Computed values

Compound	Case	Functional	Remark	CBM weight on layer 5 from the bottom [%]	CBM weight on layer 6 from the bottom [%]
a 6-layer stack of WS2 in AbA BcB AbA BcB CaC AbA stacking	sites lettered from the bottom, anions in capitals	r²SCAN+rVV10	not checked against measurements	7	1